[DFT-r2SCAN] the coincidence interface of Rh(111) with O-terminated α-quartz SiO2(0001), matched at 13:4 surface cells, rotated by 13.9°, SiO2 strained by -1.5% and -1.5% (remark: an idealized interface; the clean interface may be only metastable): lowest formation energy of an interfacial Rh vacancy (against bulk Rh) = 0.14 eV, lowest formation energy of an interfacial Rh interstitial (against bulk Rh) = 0.8 eV
[DFT-r2SCAN] coincidence interface of Rh(111) with β-Si3N4(0001), coincidence-site match of 25:3 surface cells, θ = 30°, Si₃N₄ strain 2%, 2% (remark: an idealized interface): lowest formation energy of an interfacial Rh vacancy (against bulk Rh) = 0.78 eV, lowest formation energy of an interfacial Rh interstitial (against bulk Rh) = 1.30 eV